First-principles data

We ran HSE06 hybrid DFT on In on Hf's site next to Nb on Hf's site in monoclinic HfO2 in P21/c (charge +1, spin 1/2, about C1 symmetry, nucleus: Nb with 7 O at 1.88 to 2.26 Å, part of the defect, 3.75 Å from the atom with the most spin) (remark: transition-metal guests' couplings missed their lab check) and found that its smallest-magnitude ⁹³Nb A-tensor eigenvalue is -0.14 MHz, its intermediate-magnitude ⁹³Nb A-tensor eigenvalue is -0.70 MHz, its largest-magnitude ⁹³Nb A-tensor eigenvalue is -0.80 MHz and its core contribution to the ⁹³Nb Fermi contact term is 0.06 MHz.